First-principles data

tetragonal Gd4Cr4SiO20 in I4_1/a by r2SCAN → calculated density 5.47 g cm⁻³, energy above the convex hull of competing phases 17 meV atom⁻¹, atomization energy per atom 5.83 eV/atom
orthorhombic Li3B4N4 in Immm by r²SCAN+rVV10 → average volume per atom 9 Å3/atom
orthorhombic RbLiCuAlSnS5 in P222_1 by HSE06 → net spin moment 0.0 μ_B/atom
tetragonal MgRu2ZnSi2 in P-4m2 by HSE06 → calculated band gap Eg 0.0 eV
RbBa4Nb13O22 in I4mm by r2SCAN → ΔHf -2.7 eV/atom
orthorhombic Ir2Ga2Sn in Pbcn by r2SCAN → ΔHf -0.4 eV/atom
monoclinic Sc7Te10 in P2_1/m by r²SCAN+rVV10 → average volume per atom 29 Å3/atom
InAlOTe2 in Cm by r²SCAN+rVV10 → calculated density 4.64 g cm⁻³, energy above the convex hull of competing phases 426 meV atom⁻¹, atomization energy per atom 3.84 eV/atom